formula & symmetry & system & theory & remark & result \\
\hline
LaCoPdSb$_2$ & Cmme & cobalt-site iron, 1 in 6 & GGA-PBEsol & - & DOS within ~0.4 eV of E$_F$ 0.554 states/eV per atom \\
LaY$_4$Al$_5$ & P4/mmm & neutral vacant yttrium site (site 1 of 2), 40-atom cell & HSE & - & DOS within ~0.4 eV of E$_F$ 0.427 states/eV per atom \\
ScRuPb2O6 & P21/c & - & LDA & not the ground state & DOS within ~0.4 eV of E$_F$ 0.480 states/eV per atom; spin polarization ratio near the Fermi energy 2.29 %; maximum local spin moment 0.858 Bohr magnetons \\
WAl$_{12}$ & Im-3 & aluminum-site silicon, 1 in 24 & r²SCAN & - & DOS within ~0.4 eV of E$_F$ 0.293 states/eV per atom \\
ordered Sn$_{0.375}$Si$_{0.125}$Ge$_{0.5}$ & Amm2 & neutral vacant germanium site (site 3 of 3), 32-atom cell & LAK & - & DOS within ~0.4 eV of E$_F$ 0.188 states/eV per atom \\
ZrTaCr2O8 & Cmmm & F substituting for O (next to 2 Cr and 1 Ta), 1 in 16 & GGA-PBEsol & - & DOS within ~0.4 eV of E$_F$ 0.206 states/eV per atom; spin polarization ratio near the Fermi energy 100 %; net spin magnetization integrated over the cell 11 Bohr magnetons; maximum local spin moment 2.312 Bohr magnetons \\
Co2PdNi & P3m1 & Cu substituting for Pd (next to 3 Co and 9 Pd), 12.5% Cu & r²SCAN & doubtful: the average over energy may be far from the value at the Fermi level itself, and can even change the other way & DOS within ~0.4 eV of E$_F$ 0.893 states/eV per atom \\
MoAl$_5$ & P6$_3$22 & aluminum-site germanium (site 2 of 3), 1 in 30 & TM & - & DOS within ~0.4 eV of E$_F$ 0.206 states/eV per atom \\
YbRh$_2$Si$_2$ & I4/mmm & rhodium-site palladium, 1 in 10 & HSE03 & - & DOS within ~0.4 eV of E$_F$ 0.355 states/eV per atom \\
Fe$_3$Co$_3$Pt$_2$Ni$_2$ & P4mm & neutral cobalt-on-platinum antisite (next to 8 Ni and 4 Pt), 40-atom cell & r²SCAN & - & DOS within ~0.4 eV of E$_F$ 0.582 states/eV per atom; spin polarization ratio near the Fermi energy -54.89 %; net spin magnetization integrated over the cell 68.63 Bohr magnetons; maximum local spin moment 3.179 Bohr magnetons \\
La$_2$ZnN$_2$ & I4/mmm & nitrogen-site oxygen, 1 in 10 & LDA & doubtful: the cells may differ in a second way, such as a distortion that only some of them made, so their differences needn't come from the stated change & DOS within ~0.4 eV of E$_F$ 0.273 states/eV per atom \\
Cr$_2$Co & I4/mmm & - & MS-PBEl & - & DOS within ~0.4 eV of E$_F$ 0.796 states/eV per atom \\
TiIrCuAl & F-43m & iridium-site cobalt, 1 in 8 & HSE & - & DOS within ~0.4 eV of E$_F$ 0.555 states/eV per atom \\
TiSnSe$_4$ & P-1 & tin-site indium, 1 in 4 & TM & - & DOS within ~0.4 eV of E$_F$ 0.390 states/eV per atom \\
Y2Mo2O7 & Fd-3m & Ca substituting for Y, 1 in 8 & GGA-PBEsol & - & DOS within ~0.4 eV of E$_F$ 0.320 states/eV per atom; spin polarization ratio near the Fermi energy 79.12 %; net spin magnetization integrated over the cell 15 Bohr magnetons; maximum local spin moment 1.205 Bohr magnetons \\
AlB2-type TiB$_2$ & P6/mmm & - & WC & - & DOS within ~0.4 eV of E$_F$ 0.142 states/eV per atom \\
CuZnRhO$_4$ & Imma & neutral zinc-on-rhodium antisite, 28-atom cell & SCAN+rVV10 & - & DOS within ~0.4 eV of E$_F$ 0.621 states/eV per atom \\
RuRh2Ga3 & P4/mmm & neutral Ga vacancy (14-fold site), 24-atom cell & GGA-PBEsol & - & DOS within ~0.4 eV of E$_F$ 0.517 states/eV per atom \\
PuOF & P4/nmm & oxygen-site phosphorus, 1 in 8 & GGA-PBEsol & doubtful & DOS within ~0.4 eV of E$_F$ 1.575 states/eV per atom; spin polarization ratio near the Fermi energy 100 % \\
Ga3AlN3As & Cm & Si substituting for Ga (next to 4 N), 8.33% Si & r²SCAN & - & DOS within ~0.4 eV of E$_F$ 0.082 states/eV per atom \\
W$_4$Ni$_9$ & R-3m & - & r2SCAN+rVV10 & - & DOS within ~0.4 eV of E$_F$ 1.089 states/eV per atom \\
MgLa2Y & C2/m & - & HISS & - & DOS within ~0.4 eV of E$_F$ 1.026 states/eV per atom \\
VNi$_5$In & P4/mmm & neutral vacant nickel site (12-fold site), 28-atom cell & HISS & - & DOS within ~0.4 eV of E$_F$ 0.372 states/eV per atom \\
Hf4AuC2S & P-6m2 & B substituting for C, 1 in 8 & GGA-PBEsol & - & DOS within ~0.4 eV of E$_F$ 0.426 states/eV per atom \\